DFT results

## monoclinic Ba2SrZn3O6 (space group C2)
r2SCAN results
average distance between Sr and its 4 nearest neighbours: 2.518 Å

## monoclinic Sr3Ga2As4 (space group C2/c)
HSE06 results
average distance between Sr and its 4 nearest neighbours: 3.150 Å